Compound  Symmetry  Method  Result
hexagonal VTe2  P-6m2, no. 187  r²SCAN+rVV10  net magnetization 0.33 μB/atom
tetragonal Au4Zn2Al  I4/mmm, no. 139  DFT (r2SCAN)  lattice constant a 6.005 Å; lattice parameter c 6.620 Å; calculated density 13.16 g/cm3; average nearest-neighbor distance 2.692 Å